Simulation summary

* Pb3SnS4 (space group Pmm2), +1.2% uniaxial strain along [010]: rev-vdW-DF2 longest Sn–X distance (X = first-shell neighbor) 3.241 Å, average Poisson strain -0.348 %
* Pt3SnTe8 (space group P2/m), under biaxial strain of -3% in the (010) plane: DFT-r2SCAN longest Sn–X distance (X = first-shell neighbor) 2.938 Å, lattice strain perpendicular to the (010) planes 1.582 %
* ClISn (space group Pnma), uniaxial strain ∥ [010]: -1%: r²SCAN+rVV10 longest Sn–X distance (X = first-shell neighbor) 3.072 Å, average Poisson strain 0.510 %
* Ni3Sn4 (space group C2/m), uniaxial strain ∥ [100]: -3.6%: DFT-r2SCAN longest Sn–X distance (X = first-shell neighbor) 2.903 Å, average Poisson strain 1.030 %
* NbSn2 (space group Fddd), under biaxial strain of -0.8% in the (001) plane: DFT-r2SCAN longest Sn–X distance (X = first-shell neighbor) 3.631 Å, lattice strain perpendicular to the (001) planes 0.535 %
* N5Sn2Ti3 (space group C2/m), under biaxial strain of -3% in the (010) plane: DFT-r2SCAN longest Sn–X distance (X = first-shell neighbor) 2.309 Å, lattice strain perpendicular to the (010) planes 1.058 %
* SrSnO3 (space group Imma), +2.4% uniaxial strain along [010]: DFT-HSE06 longest Sn–X distance (X = first-shell neighbor) 2.099 Å, average Poisson strain -0.551 %
* Ag3SnSr4 (space group Pmm2): DFT-r2SCAN longest Sn–X distance (X = first-shell neighbor) 2.949 Å
* ordered Sn0.5Ge0.5Se (space group C2/m), uniaxial strain ∥ [0001]: +1%: DFT-r2SCAN longest Sn–X distance (X = first-shell neighbor) 2.985 Å, average Poisson strain -0.308 %
* ordered SnS0.25Se0.25Te0.5 (space group Cmmm), pressure: 2 GPa: DFT-r2SCAN longest Sn–X distance (X = first-shell neighbor) 3.125 Å, ΔV/V0 -3.764 %
* HfS4Sn (space group C2/m), under biaxial strain of +3% in the (100) plane: HSE06+D3 longest Sn–X distance (X = first-shell neighbor) 2.620 Å, lattice strain perpendicular to the (100) planes -1.802 %
* Pb4SnSe2Te3 (space group Imm2), +1.5% biaxial strain in the (010) plane: DFT-HSE06 longest Sn–X distance (X = first-shell neighbor) 3.203 Å, lattice strain perpendicular to the (010) planes -0.204 %